Simulation summary

ωB97M-V/SMD//B3LYP-D4 predicts that TS1 for W-O bond breaking between WO₂(OH) and OWO₂OH in a WO₃ cluster model, by aqueous H₂O₂ with its O-O bond kept (3 further explicit waters, etchant at 1 mol/L, a path on which the metal first binds the new group; at this point: W-O forms) has a W-O Wiberg bond order (bond to the leaving group) of 0.86 and a W-O Wiberg bond order (forming bond) of 0.04.